{"compound": "RbGeI3", "space_group": "Pm-3m", "method": "r2SCAN+rVV10", "magnetic moment [μB per atom]": 0.0}
{"compound": "Co9Cu2Ni6Y2", "space_group": "C2/m", "method": "DFT-r2SCAN", "magnetic moment [μB per atom]": 0.9}
{"compound": "Cr3KS5", "space_group": "C2/m", "method": "DFT-PBE", "magnetic moment [μB per atom]": 0.0}
{"compound": "YRh2Sn", "space_group": "Fm-3m", "method": "DFT-r2SCAN", "magnetic moment [μB per atom]": 0.2}